First-principles data

PBEsol on rescaled r2SCAN geometries run on Ni2Si [Pnma], free-standing 0.81 nm diameter [010] nanowire, 18 atoms per repeat, as Ni12Si6 (remark: partly reconstructed from the ideal cut) finished: Fermi-level DOS per atom = 0.535 states/(eV atom)
one-shot HSE06 on r2SCAN+rVV10 orbitals and geometries run on unsupported 8-cation-layer Hf0.5Zr0.5O2 (110) slab cleaved from the monoclinic P21/c phase, alternating Hf/Zr layers, coverage of 1 NH3 per 38 Å² surface cell on each side (remark: not checked against measurements; the lowest empty level may be a vacuum state; sensitive to the arrangement of H; the k-mesh can miss a band edge) finished: higher-vacuum-level-side electron affinity = 0.70 eV, electron affinity (EA) on the lower-vacuum-level side = 0.53 eV, calculated E_gap (counting any surface states) = 4.9 eV
HSE06 hybrid DFT run on coherent epitaxial film of Al0.25Ga0.75N on the (0001) surface of GaN, Ga atom (bonded to 3 N at 1.94 Å; 2.0 Å from the defect's centre; 4.2 Å into the Al0.25Ga0.75N from the interface at the Ga face (0001) of GaN) at an N vacancy (charge +1; 3.5 Å into the Al0.25Ga0.75N from the interface at the Ga face (0001) of GaN) in a stack (remark: one small model of the interface; the alloy is an ordered stand-in) finished: IAO partial charge on Ga in the ground state = 0.67 e
LAK on r2SCAN geometries run on amorphous In-Ga-Zn oxide (In:Ga:Zn = 2:3:1), Ga atom (bonded to 4 O; 3.55 Å from the defect) at an O vacancy holding one H (charge +1; as H on metal; the missing O was bonded to 2 In and 2 Ga; nearest metals Ga at 1.9 Å, In at 2.3 Å, Ga at 2.5 Å, In at 2.8 Å and Ga at 3.6 Å) (remark: such values missed their lab check; a learned potential made the glass) finished: quadrupole interaction constant C_Q of the ⁷¹Ga nucleus = -17.4 MHz
HSE06 ΔSCF on r2SCAN+rVV10 geometries run on CH3-terminated amorphous SiO2 (4.1 Si-CH3 nm⁻²), O atom (in NO; bonded to N, and to Si of the surface) of reacted NO (turned into CH3NO (with CH3 from the slab, on Si)), adsorbed at a surface density of 0.69 × 10¹⁴ per cm² (remark: not checked against measurements; one small patch, and a learned potential made the glass; other products may be lower) finished: O 1s core-level shift with respect to O bound to 2 H atoms in gaseous H2O = -1.61 eV
transition-state theory on RPBE//r2SCAN+rVV10 run on Pd(111) surface, no adsorbates or surface termination groups, reaction WF6 → WF5* + F* (dissociative adsorption), 1.05 nm² surface cell (remark: r2SCAN+rVV10 missed its lab check on barriers; its electronic state is in doubt) finished: base-10 logarithm of the per-site rate (s⁻¹, per free site) of barrier crossing from the gas at 1 Torr and 100 °C = -32.1, base-10 logarithm of the per-site rate (s⁻¹, per free site) of barrier crossing from the gas at 1 Torr and 200 °C = -25.0, base-10 logarithm of the per-site rate (s⁻¹, per free site) of barrier crossing from the gas at 1 Torr and 300 °C = -20.4, base-10 logarithm of the per-site rate (s⁻¹, per free site) of barrier crossing from the gas at 1 Torr and 400 °C = -17.1
B3LYP-D4/C-PCM run on the aqueous oxidation of the Si-H bond of SiH2(CH3)-H (a cluster model of hydrogen-rich SiC or SiCO) by peracetic acid, 3 further explicit waters, etchant at 1 mol/L, multistep oxidation (remark: this method missed its lab check) finished: Gibbs free energy increase at 25 °C between the two points that define the ωB97M-V barrier = 134.2 kJ/mol
r2SCAN+rVV10 run on bare (110)-oriented W, band of the skeletal bend at C bonded to O and three W (mixed with the W-C stretch of C bonded to O and three W; skeletal bend at W bonded to C, O and 10 W; one mode per cell) at the reacting site after the step Ru(dmbd)(CO)3 → Ru(dmbd)(CO)2* + CO* (dmbd = 2,3-dimethylbutadiene), cell area 1.1 nm² (remark: such values missed their lab check in r2SCAN+rVV10; the product may have lower forms) finished: harm. freq. = 345 cm^-1, harmonic frequency of the deuterated isotopologue (D replacing H) = 344 cm^-1
LC-ωPBE-D3(BJ)/SMD//B3LYP-D4 run on the aqueous cleavage of the Si-O bond of SiF3-OSiH3 (a cluster model of SiO2) by water (helped by H2PO4⁻), 3 further explicit waters, etchant at 1 mol/L, associative path (remark: this method missed its lab check; another of the molecules may react from a side branch more easily) finished: Δ‡G at 25 °C (greatest increase from the reactants or any preceding local minimum) = 51.6 kJ/mol, common logarithm of the transition-state theory (TST) rate per bond per second in 1 molar etchant at 25 °C = 3.8
G0W0@ωB97X-D3(BJ)//ωB97X-D3(BJ) run on gaseous CoF(OH), name: fluoro(hydroxo)cobalt (remark: not checked against measurements) finished: ionization energy of occupied level 7, counted from the highest, degenerate levels grouped = 12.5 eV, ionization energy of occupied level 8, counted from the highest, degenerate levels grouped = 13.4 eV, ionization energy of occupied level 9, counted from the highest, degenerate levels grouped = 13.6 eV, ionization energy of occupied level 10, counted from the highest, degenerate levels grouped = 13.9 eV, ionization energy of occupied level 11, counted from the highest, degenerate levels grouped = 13.9 eV, ionization energy of occupied level 12, counted from the highest, degenerate levels grouped = 14.8 eV
HSE06 at r2SCAN's lattice run on wurtzite gallium nitride, Be_i–Fe_Ga center, charge state +2, Cs symmetry finished: mean separation of the defect's beryllium atom from 3 neighbouring nitrogen atoms = 1.672 Å
r2SCAN+rVV10 run on Y-substituted polar orthorhombic HfO2 with Y on 12.5% of cation sites and 3.12% of the O sites vacant to compensate it, film constrained in plane to the (111) net of the polar phase, biaxially strained by +2%, own lowest-energy orientation, alloy modeled by one Hf28Y4O62 SQS finished: cell volume divided by the number of cation sites = 34.50 Å3, σin-plane, mean (+ tensile, − compressive) = 5.6 GPa
DFT (PBEsol) run on monoclinic gallium(III) oxide, W_Ga, on the octahedral Ga site, q = +2, 1 unpaired e⁻ finished: shortest W–O interatomic distance = 1.92 Å, radial force constant of the shortest W–O pair = 12.6 eV/Å², interatomic distance r(W–O) to the 2nd through 3rd closest O atoms = 1.94 Å, W–O stretching force constant for the 2nd to 3rd nearest O atoms = 14.6 eV/Å², d(W–O) for the 4th nearest O atom = 1.96 Å, spring constant along the line from tungsten to the 4th closest oxygen atom = 10.1 eV/Å²
PBEsol on HSE06 geometries run on wurtzite aluminum nitride, Si_Al–B_Al center, charge 0, spin 1/2, about C1 symmetry, nucleus: Al with 4 N at 1.88 to 1.94 Å and 1 B at 2.46 Å, 2.46 Å from the atom with the most spin finished: aluminum-27 nuclear quadrupole coupling eQV_zz/h = -2.00 MHz, integrated spin magnetization in the atom's Voronoi volume = 0.068 electrons
r2SCAN+rVV10 run on clean Ge(001)-2×1 with −3.0% in-plane biaxial strain, neutral Te atom on Ge's site, 1.20 nm² surface cell (remark: this method missed its lab check; includes a rearrangement of the surface; may include the trapping of the dopant's carrier) finished: segregation energy from the ninth to the top atomic layer, negative if favourable = -3.65 eV, energy of the atom in the fourth layer under a dimer row relative to the ninth layer = -1.18 eV
r2SCAN+rVV10 on rescaled rev-vdW-DF2 geometries run on interstitially dissolved N in the subsurface region of Ti5Si3(0001) terminated by Si and Ti, least strongly bound atom of the N adlayer (4.2 nm⁻², 2 per cell), lowest-energy site at a depth of up to 2.15 Å, other adatoms remaining on the surface (remark: the same calculation in rev-vdW-DF2 missed its lab check on pure metals; the slab may have a lower magnetic state; reference state: metastable, as a structure with one of the layer's atoms under the surface lies lower) finished: E_rel with respect to N_ads = -2.60 eV